Computed values

We ran r²SCAN on rhombohedral ordered Sc₀.₅Ga₀.₅N (R3̄m, No. 166) and found that its calculated density is 5.676 g/cc, its average nearest-neighbor distance is 2.171 Å, its a-axis lattice constant is 3.118 Å, its length of lattice vector c is 14.87 Å and its avg. NN distance at the Ga site (6 neighbors) is 2.155 Å. When monoclinic AgCuZn₄ (C2/m, No. 12) (-4.5% (100) biaxial strain, out-of-plane dimension fixed) is calculated with HSE (remark: doubtful: it relaxed to a cell whose proportions differ from the given one's by over 8%), the DOS near E_F (about ±0.2 eV) is 0.173 states/eV per atom, the E(ε) − E(0) is 42.89 meV atom⁻¹ and the average of the two in-plane principal stresses (tension taken as positive) is -11.71 GPa. When orthorhombic SeO₃ (Cmcm, No. 63) is calculated with rev-vdW-DF2, the conduction-band effective mass is 0.66 m₀. When In2GaAlN4 (Imm2) (+2% biaxial strain in the (001) plane) is calculated with r²SCAN, the computed VBM–CBM gap is 0.68 eV.